crystal, symmetry, theory, remark, total magnetic moment per atom [μB/atom]
La-Zr-Ru-Sn compound LaZr4Ru3Sn, P4/nmm, GGA-PBEsol, the magnetic order is undecided, 0.05